Cs4Rb4Au7Br (space group P-43m)
functional: DFT (r2SCAN)
formation energy: -0.52 eV atom⁻¹